First-principles data

[WC] HfTa2Nb2C5 (R-3m) (remark: doubtful: it includes the strain energy of another functional's geometry): formation energy = -0.79 eV per atom